First-principles data

PBEsol+D3(BJ) run on Al2O3 (aluminum oxide) (No. 8), neutral V_Al center, 30-atom host supercell finished: total magnetization of the cell = 3 Bohr magnetons, maximum local spin moment = 0.788 Bohr magnetons
HSEsol run on AgMnTiS4 (silver manganese titanium sulfide) (No. 74), neutral Ti_Mn center, 28-atom host supercell finished: total magnetization of the cell = 4.674 Bohr magnetons, maximum local spin moment = 4.099 Bohr magnetons
SCAN+rVV10 run on ordered W0.5Mo0.5S2 (No. 8), Sc_Mo center (site 1 of 2), 1 out of 6 (remark: doubtful) finished: total magnetization of the cell = 0.236 Bohr magnetons, maximum local spin moment = 0.087 Bohr magnetons
LDA run on AuCsI4O12 (No. 5), N_O center (site 3 of 6), 8.33% N-doped finished: total magnetization of the cell = 1 Bohr magnetons, maximum local spin moment = 0.593 Bohr magnetons
PBEsol+SOC run on wolframite-type MoMgO4, Pd_Mg center, 1 out of 4 finished: total magnetization of the cell = 1.987 Bohr magnetons, maximum local spin moment = 1.129 Bohr magnetons, max. abs. orbital moment on a single atom = 0.199 Bohr magnetons
LDA run on ordered Ga0.625Al0.375Se0.875S0.125 (No. 156), P_Se center (site 3 of 7), 3.57% P-doped finished: total magnetization of the cell = 0.999 Bohr magnetons, maximum local spin moment = 0.406 Bohr magnetons
mBEEF run on BaTiN2 (barium titanium nitride) (No. 129), neutral H_i center, 32-atom host supercell (remark: doubtful) finished: total magnetization of the cell = 0.145 Bohr magnetons, maximum local spin moment = 0.021 Bohr magnetons
B3LYP run on BaIrAlO6 (barium iridium aluminum oxide) (No. 149), neutral Ba_i center, 54-atom host supercell finished: total magnetization of the cell = 10 Bohr magnetons, maximum local spin moment = 0.690 Bohr magnetons
rVV10 run on TiMnTe4 (titanium manganese telluride) (No. 164), Sn_Ti center, 1 out of 4 (remark: doubtful) finished: total magnetization of the cell = 12.01 Bohr magnetons
r²SCAN run on SbTe (P-3m1), Pd substituting for Sb (site 2 of 3), 1 in 24 (remark: doubtful: the moment doesn't fit the electron count, so bands are partly filled on this k-mesh) finished: total magnetization of the cell = 1.222 Bohr magnetons, maximum local spin moment = 0.456 Bohr magnetons
PBEsol0 run on TiSnPt2S8 (titanium tin platinum sulfide) (No. 156), neutral V_Pt center (site 2 of 2), 36-atom host supercell finished: total magnetization of the cell = 2 Bohr magnetons, maximum local spin moment = 0.394 Bohr magnetons
PBEsol run on CaMn2SnO6 (calcium manganese tin oxide) (No. 146), Co_Mn center (site 2 of 2), 1 out of 8 (remark: doubtful: the moment doesn't fit the electron count, so bands are partly filled on this k-mesh) finished: total magnetization of the cell = 29.41 Bohr magnetons, maximum local spin moment = 3.682 Bohr magnetons
TASK run on SrBi2O4 (strontium bismuth oxide) (No. 12), Pd_Bi center (site 2 of 2), 25% Pd-doped finished: total magnetization of the cell = 0.999 Bohr magnetons, maximum local spin moment = 0.386 Bohr magnetons
PBEsol run on LiNbO2 (P63/mmc), Ni substituting for Li, 1 in 8 finished: total magnetization of the cell = 0.999 Bohr magnetons, maximum local spin moment = 0.950 Bohr magnetons
r²SCAN+rVV10 run on CrPd14Te (chromium palladium telluride) (No. 123), neutral V_Pd center (site 4 of 5), 32-atom host supercell (remark: doubtful) finished: total magnetization of the cell = 5.228 Bohr magnetons
r²SCAN run on CuSbTe (No. 62), Mn_Cu center, 1 out of 8 (remark: doubtful: the moment doesn't fit the electron count, so bands are partly filled on this k-mesh) finished: total magnetization of the cell = 4.556 Bohr magnetons, maximum local spin moment = 4.317 Bohr magnetons
HLE17 run on CaMgTi2O6 (calcium magnesium titanium oxide) (No. 146), neutral V_Ca center, 40-atom host supercell finished: total magnetization of the cell = 2 Bohr magnetons, maximum local spin moment = 0.528 Bohr magnetons
LC-ωPBE run on Nb3Ta3AsP5 (No. 8), neutral V_Ta center (site 1 of 3), 36-atom host supercell (remark: doubtful: a hybrid seldom loses a moment, so this one has probably kept a false state from its start) finished: total magnetization of the cell = 0.000 Bohr magnetons, maximum local spin moment = 0.002 Bohr magnetons
AM05 run on CoNi2Cu3Al6 (Cmmm), Cd substituting for Al (8-fold site), 8.33% Cd (remark: doubtful: the smearing may have much effect on the result) finished: total magnetization of the cell = 0.000 Bohr magnetons, maximum local spin moment = 0.000 Bohr magnetons
LDA+U run on cotunnite HfO2 (Pnma), Cu substituting for Hf, 25% Cu finished: total magnetization of the cell = 1.085 Bohr magnetons, maximum local spin moment = 0.566 Bohr magnetons
HLE16 run on akimotoite (MgSiO3), Fe_Si center, 7.14% Fe-doped finished: total magnetization of the cell = 4.001 Bohr magnetons, maximum local spin moment = 3.614 Bohr magnetons
rVV10 run on NiF4 (nickel fluoride) (No. 2), Cl_F center (3-fold site), 1 out of 28 (remark: doubtful: it relaxed to a cell whose proportions differ from the given one's by over 8%) finished: total magnetization of the cell = 14 Bohr magnetons, maximum local spin moment = 1.687 Bohr magnetons
BLYP run on MgAl2O4 spinel (Fd-3m), Mo substituting for Al, 1 in 16 finished: total magnetization of the cell = 3 Bohr magnetons
PBEsol run on 2H-NiBaO3 (No. 194), Mo_Ni center, 1 out of 6 finished: total magnetization of the cell = 2 Bohr magnetons, maximum local spin moment = 0.623 Bohr magnetons